Compound; Symmetry; Case; Method; Remark; Result
B-substituted wurtzite AlN (16.7% cation-site substitution); -; (0001) growth plane, +2% biaxial strain, disorder represented by a single quasi-random Al40B8N48 supercell; HSE06 on r²SCAN+rVV10 geometries; this method missed its lab check; theoretical band gap (counting any defect levels) 5.4 eV
capture of a free electron by vapor-phase ZnCl2(PH3) with dissociation to ZnCl2⁻ + PH3; -; -; r²SCAN-D4//ωB97X-D3(BJ); not checked against measurements; thermochemical threshold energy at 0 K -0.74 eV
silicon carbide; P63mc; one N atom replacing one C atom at the (4,2)-type single Shockley SF on (0001), 6H stacking, Zhdanov indices ordered towards the Si face, total charge +1 e; r2SCAN; -; "Bader charge of N (on the site nearest the fault plane) -2.38 e; distance from N to its nearest atom (on the site nearest the fault plane) 1.909 Å; Bader charge of N (far from the fault) -2.38 e; distance from N to its nearest atom (far from the fault) 1.908 Å"
antipolar orthorhombic (Pbca) Hf0.5Zr0.5O2 with Ti on 12.5% of the cation sites; -; stress-free, one quasi-random Hf14Zr14Ti4O64 cell; r²SCAN+rVV10; not checked against measurements; "shortest edge of the pseudocubic cell 4.971 Å; middle edge of the pseudocubic cell 5.035 Å; longest edge of the pseudocubic cell 5.205 Å"
surface reaction CHCCHCCCH(ads) + O(ads) → CHCCCHCC(ads) + OH(ads) on Ru(10-11); -; -; harmonic transition-state theory on r²SCAN+rVV10//rev-vdW-DF2; the same calculation in rev-vdW-DF2 missed its lab check on barriers; "log10 of the forward rate constant in s⁻¹ (200 °C, per site at unit coverages) -3.4; log10 of the forward rate constant in s⁻¹ (300 °C, per site at unit coverages) -0.5; log10 of the forward rate constant in s⁻¹ (400 °C, per site at unit coverages) 1.6; log10 of the backward rate constant in s⁻¹ (300 °C, per site at unit coverages) 2.8"
gaseous InH2Et⁻; -; doublet, anion of: ethyldihydridoindium; ωB97X-D3(BJ); -; "Hirshfeld charge on the In atom -0.14 e; Hirshfeld charge on each lone H on the central In -0.23 e; Hirshfeld charge on the ethyl ligand -0.40 e; Hirshfeld spin population on the In atom 0.80; Hirshfeld spin population on each lone H on the central In 0.05; Hirshfeld spin population on the ethyl ligand 0.10"
hydroxyl-terminated α-Al2O3(0001) at a bridging OH coverage of 15.3 nm⁻²; -; "F atom (bonded to Br; accepting 2 H bonds from O; one of 3 alike) of intact adsorbed BrF3, adsorption density 0.73 nm⁻²"; HSE06 ΔSCF on r²SCAN+rVV10 geometries; "its lab check passed, but had no case like this; less sure, as electrons probably drifted into a level that the hole pulls down"; core-level F 1s binding energy (from the vacuum level of the adsorbate-free surface, calibrated to one measured line) 689.14 eV
OH-terminated amorphous HfO2 (6.7 OH nm⁻²); -; "C atom (bonded to 2 H, N and C; one of 2 alike) of intact adsorbed trimethyl(pyrrolidino)silane, adsorption density 0.84 nm⁻²"; HSE06 ΔSCF on r²SCAN+rVV10 geometries; "not checked against measurements; one small patch, and a learned potential made the glass"; core-level C 1s binding-energy shift (relative to C bonded to 2 H, N and C in gaseous SiMe3(NC4H8)) -1.09 eV
gas-phase reaction Al(CH3CH(CH2)CH3)2(dmap) → Al(CH3NCH2CH(CH3)O)(CH3CH(CH2)CH3)2 + CH3; -; dmap: 1-dimethylamino-2-propoxide; rev-vdW-DF2//PBE0-D3(BJ); not checked against measurements; reaction enthalpy at 298 K 292.8 kJ/mol
a-Si3N4 surface bearing 4.3 NH2 groups and 4.3 NH groups per nm²; -; "reaction CoCp(CO)2 → CoC7H5O2* (in which the surface's Si-N bond parts; CoCp(CO)2 = dicarbonyl(cyclopentadienyl)cobalt), 1.16 nm² surface unit cell, gas-phase pressure of 10 Pa"; transition-state theory on r²SCAN+rVV10; "this method missed its lab check on sticking probabilities; its edge-sharing tetrahedra may be unusually reactive; one patch of a glass that a learned potential made; the product can fall back, so it assumes a further step that takes 1 s; the slab has a lower form; with estimated vibrations"; "log10 of the net rate per site in s⁻¹, ignoring competing reactions (150 °C) -12.5; log10 of the net rate per site in s⁻¹, ignoring competing reactions (250 °C) -10.6; log10 of the net rate per site in s⁻¹, ignoring competing reactions (350 °C) -9.5; log10 of the net rate per site in s⁻¹, ignoring competing reactions (450 °C) -10.0"
substrate-free ultrathin film of anatase-type TiO2 (parent space group I41/amd, (100) orientation, 8 cation layers); -; 7 adsorbed HF per face in a 2×1 cell (72 Å²); r²SCAN+rVV10; not checked against measurements; "mean bond length of O bound to 2 cations (at the surface) 1.82 Å; mean Bader charge of O bound to 2 cations (at the surface) -1.02 e; mean bond length of O bound to 3 cations (at the surface) 1.95 Å; mean Bader charge of O bound to 3 cations (at the surface) -1.17 e; mean bond length of OH bound to 2 cations (at the surface) 1.96 Å; mean Bader charge of OH bound to 2 cations (at the surface) -0.55 e"
gas-phase electron–GeH2(CO) collision process yielding the GeH(CO)⁺ fragment ion, a neutral H atom and 2 free electrons; -; -; CCSD(T)//ωB97X-D3(BJ); not checked against measurements; thermochemical threshold energy at 0 K 10.43 eV